Computed values

otherwise H-saturated Si(001)(2×1), reaction SnH4(g) → SnH3* + H* (dissociative adsorption; SnH3 goes to the Ge atom and H to the Si atom) at the two atoms of one dimer (bare Si and bare Ge), 2.36 nm² cell
functional: ωB97M-V//r²SCAN+rVV10 with a CCSD(T) cluster correction
remark: r2SCAN+rVV10 missed its lab check on barriers
activation barrier relative to the adsorbed state: 0.13 eV
saddle-point energy relative to the separated reactants: -0.55 eV
backward reaction barrier: 2.08 eV
overall energy barrier (largest rise from any state to a later one): 0.13 eV

otherwise H-saturated Si(001)(2×1), reaction AsH2C(CH3)3(g) → AsHC(CH3)3* + H* (dissociative adsorption) at the two atoms of one dimer (bare Si and bare Si), 2.36 nm² cell
functional: RPBE//r²SCAN+rVV10
remark: r2SCAN+rVV10 missed its lab check on barriers
activation barrier relative to the adsorbed state: 0.33 eV
saddle-point energy relative to the separated reactants: 0.02 eV
backward reaction barrier: 1.64 eV

a-SiO2 (4.1 OH/nm²), reaction O-H* + GeH4 → O-GeH3* + H2, 1.45 nm² cell
functional: ωB97M-V//r²SCAN+rVV10
remark: r2SCAN+rVV10 missed its lab check on barriers; one patch of a glass that a learned potential made; the adsorbed and transition states count from slightly different forms of the surface; the slab has a lower form
activation energy from the adsorbed state: 1.80 eV

β-Si3N4(0001) substrate with reactive-site densities of 6.0 NH2/nm² and 6.0 NH/nm², reaction N-SiH3* + NH3 → N-SiH2(NH2)* + H2 (co-reactant's ligand exchange; following N-H* + SiH3(NiPr2) → N-SiH3* + HNiPr2; the grafted Si is bonded to one NH of the surface), 1.50 nm² cell
functional: r²SCAN+rVV10
remark: this method missed its lab check on barriers
activation barrier relative to the adsorbed state: 1.34 eV
saddle-point energy relative to the separated reactants: 1.07 eV
energy barrier of the reverse surface reaction, from adsorbed products: 1.65 eV

hydroxylated (-111) surface of monoclinic ZrO2, with 4.5 bridging OH groups per nm², reaction O-H* + Hf(MeCp)2Me(OMe) → O-Hf(MeCp)2Me* + MeOH (Hf(MeCp)2Me(OMe) = methoxo(methyl)bis(methylcyclopentadienyl)hafnium), 1.33 nm² cell
functional: rev-vdW-DF2//r²SCAN+rVV10
remark: r2SCAN+rVV10 missed its lab check on barriers; a lower path may exist; includes a rearrangement of the surface
activation energy from the adsorbed state: 0.58 eV

H-terminated Si(001)-(2×1) with a single P atom as the dimer partner of the first atom, reaction H* + H* → H2(g) (recombinative desorption) at neighbouring atoms of two dimers in one row (Si-H and Si-H), no H on P, 2.36 nm² cell
functional: RPBE//r²SCAN+rVV10
remark: r2SCAN+rVV10 missed its lab check on barriers
activation energy barrier (E_a): 2.13 eV
energy barrier of the reverse surface reaction, from adsorbed products: 0.01 eV
overall barrier height, largest energy difference between any state and a later, higher one, counting desorption: 2.13 eV

Ge(100)(2×1) with two H atoms per dimer (one on each Ge), etch step (*Ge)2(*GeH)GeH + H2O(g) + H2O(g) → (*Ge)(*GeH)GeH(OH) + *GeH + H2O(g) (H2O breaking the Ge-Ge back bond, with a second H2O as the proton's relay), 1.28 nm² cell
functional: HSE06-D3(BJ)//r²SCAN+rVV10
remark: r2SCAN+rVV10 missed its lab check on barriers
activation barrier relative to the adsorbed reactants: 2.07 eV
relative TS energy (separated reactants = 0): 1.47 eV
backward activation energy E_a,b (adsorbed products as reference): 1.00 eV
overall activation barrier including desorption (largest uphill energy difference from any state to a later one): 2.07 eV

clean (0001) facet of Ru, reaction C5H7O2* + H2 → Hacac + H* at a full inhibitor layer of acetylacetone (enol) (bound by Hacac → C5H7O2* + ½ H2; 2.5 per nm²), 1.57 nm² cell
functional: optB88-vdW//r²SCAN+rVV10
remark: r2SCAN+rVV10 missed its lab check on layers' densities and losses; the adsorbed molecule has a nearly broken bond
activation energy from the adsorbed state: 0.35 eV